DFT results

- BaPtSb (P$\bar{6}$m2), Ga on the Sb site (GaSb), substitution level 1/8: r2SCAN density of states N(E) averaged over approximately E$_{F}$ ± 0.4 eV 0.524 states/eV per atom